Calculations on a tetragonal KNbO<sub>3</sub>(001) thin film (space group P4mm) with gold (001) top and bottom electrodes shorted together (17 cation planes thick, ending in NbO2, fcc Au strained to fit the film, abrupt single-domain model) with r2SCAN+rVV10 (remark: this method missed its lab check; sensitive to the k-mesh; carriers spilled into the film in r2SCAN+rVV10, so barriers and fields reflect a pinned band edge, not the interface; includes any change in the interface's bonding) yield a ΔΦ<sub>B</sub> for electrons (P away from electrode − P toward electrode) of 0.05 eV, a Φ<sub>n</sub>(P away from electrode) − Φ<sub>n</sub>(P toward electrode), scaled to a thick film of 0.09 eV and an effective interfacial screening length of 0.010 Å.